Computed values

HSEsol+SOC run on monoclinic TaWMo2N4 [C2, No. 5], N_i⁰ center, 24-site supercell finished: density of electronic states g(E) within roughly 0.4 eV on either side of the Fermi level = 0.297 states/eV per atom
DFT-r2SCAN run on rhombohedral Sc3Pd2 [R-3, No. 148], V_Pd⁰ center, 30-site supercell finished: average nearest-neighbor outward relaxation at the defect site = -0.017 angstrom, maximum change in position of a host atom = 0.302 angstrom